Calculated properties

an extra Ge atom in amorphous Cu50Ta50, relaxed from the largest voids, mean over sites / RPBE on r2SCAN geometries (remark: the same calculation in r2SCAN missed its lab check; a learned potential made the glass; single hops understate the barrier to diffusion) / lowest single-hop migration barrier 0.75 eV
CH₂CHCH₂(ads) → CH₂CHCH(ads) + H(ads) on the Ir(100) surface / optB88-vdW//rev-vdW-DF2 (remark: not checked against measurements) / energy change of the surface reaction, each species adsorbed on its own -0.23 eV
dissociation of adsorbed Hf(N(CH₃)₂)3(NH) into adsorbed Hf(N(CH₃)₂)3 and adsorbed NH on Hf/N-terminated HfN(100) / rev-vdW-DF2 / Hf-N bond length in the transition state (breaking bond) 3.54 Å / imaginary frequency of the transition state (magnitude, rigid slab) 173 cm⁻¹ / net Bader charge of the adsorbate at the transition state -1.39 e / ZPE(TS) − ZPE(reactant state) -0.03 eV
P6₃mc phase of InN with 2.78% of its nitrogen atoms replaced by sulfur (8.9×10²⁰ cm⁻³), periodic array of neutral dopants, at the undoped r2SCAN lattice / r2SCAN (remark: not checked against measurements) / spin-orbit correction to the Fermi energy measured from the conduction band minimum of the undoped host with rigid bands at the same electron density -0.002 eV